Calculated properties

We ran DFT-HSE06 on Na₂SnCl₄F₂ (C2/m, no. 12) (remark: doubtful: the cell and its end members may not have kept one structure) and found that its energy relative to the composition-weighted average of Na₂SnF₆ and Na₂SnCl₆ in their P3̄1m forms is 13.15 meV per atom.